orthorhombic ordered Ga₀.₂Al₀.₈As (#44) was studied in GGA-PBEsol, where its bulk modulus B equals 72 GPa. orthorhombic ordered InP₀.₄Sb₀.₆ (#44) was studied in PET-MAD-S 1.6 (machine-learned potential), where its bulk modulus B equals 50 GPa. triclinic GaKGeSe₃S (#1) was studied in PET-OMAD-S+D3(BJ) (machine-learned potential), where its bulk modulus B equals 20 GPa. Hf2VW (Fm-3m) was studied in GGA-PBEsol, where its bulk modulus B equals 151 GPa. Within PET-OMAD-S (machine-learned potential), triclinic WTlLu₅O₁₂ (#1) is found to have a bulk modulus B of 114 GPa. hexagonal ZnSrOTe (#186) was studied in GGA-PBEsol, where its bulk modulus B equals 51 GPa. hexagonal V₃Ta₂N₅ (#187) was studied in PET-OMat-S (machine-learned potential), where its bulk modulus B equals 333 GPa. hexagonal CuMgAs (#194) was studied in GGA-PBEsol, where its bulk modulus B equals 78 GPa. TaPt2S3Te2Se (Cm) was studied in rVV10, where its bulk modulus B equals 44 GPa. hexagonal SnNiSc (#186) was studied in GGA-PBEsol, where its bulk modulus B equals 105 GPa. Within BEEF-vdW, cubic In₂Rh (#225) is found to have a bulk modulus B of 83 GPa. Within HSE, rhombohedral IrTi₃Ta₂ (#166) is found to have a bulk modulus B of 195 GPa. Within GGA-PBEsol, trigonal ordered NaBeSb₀.₅As₀.₅ (#164) (m/n superlattice, m = 2, n = 2) is found to have a bulk modulus B of 41 GPa. Within GGA-PBEsol, Zr2TaNbGe2 (P-4m2) is found to have a bulk modulus B of 161 GPa. Within PET-MAD-S 1.6 (machine-learned potential), Mo2SiGe3 (Amm2) is found to have a bulk modulus B of 166 GPa. Within HSE06+D3(BJ), monoclinic ordered LaI₀.₅Br₂.₅ (#8) is found to have a bulk modulus B of 27 GPa. monoclinic PbZrSr₂O₆ (#6) was studied in GGA-PBEsol, where its bulk modulus B equals 66 GPa. Within MACE-MPA-0 (machine-learned potential), CaAg5 (F-43m) is found to have a bulk modulus B of 60 GPa. Within GGA-PBEsol, monoclinic Nb₂SrSe₆ (#12) is found to have a bulk modulus B of 31 GPa. Within PET-OMAD-S (machine-learned potential), trigonal PbCa₂Se₃ (#164) is found to have a bulk modulus B of 48 GPa. monoclinic ordered SiSe₀.₅S₁.₅ (#4) was studied in MACE-MPA-0+D3(BJ) (machine-learned potential), where its bulk modulus B equals 17 GPa. Within GGA-PBEsol, Mg2Pd3Sn2 (R3m) is found to have a bulk modulus B of 105 GPa. monoclinic ordered Rb₀.₅Cs₀.₅PbAs (#12) was studied in SevenNet-l3i5 (machine-learned potential), where its bulk modulus B equals 21 GPa. trigonal PdPtTe₃S (#156) was studied in r2SCAN+D3(BJ), where its bulk modulus B equals 62 GPa. Within GGA-PBEsol, Mo2TiC3 (I4/mmm) is found to have a bulk modulus B of 326 GPa. Within GGA-PBEsol, orthorhombic GaLaCaSi (#38) is found to have a bulk modulus B of 57 GPa. ZrPtCoZn (I-4m2) was studied in HSE, where its bulk modulus B equals 153 GPa. trigonal TiHfOS (#164) was studied in MACE-MPA-0 (machine-learned potential), where its bulk modulus B equals 208 GPa. Within GGA-PBEsol, Ca2Os2Ge2C (C2/m) is found to have a bulk modulus B of 97 GPa. Within PET-OMAD-S (machine-learned potential), ZrHfN2 (Pmmn) is found to have a bulk modulus B of 255 GPa. Within GGA-PBEsol, rhombohedral ordered Ba₃Mg₀.₅Zn₀.₅S₄ (#155) is found to have a bulk modulus B of 45 GPa. SrAgAuAl3 (P63/mmc) was studied in HSE12, where its bulk modulus B equals 79 GPa.